Formula	Method	Activation energy from the adsorbed reactant [eV]
dissociation of adsorbed CHCHCO into adsorbed CCHCO and H on Ni(111)	RPBE//rev-vdW-DF2	0.76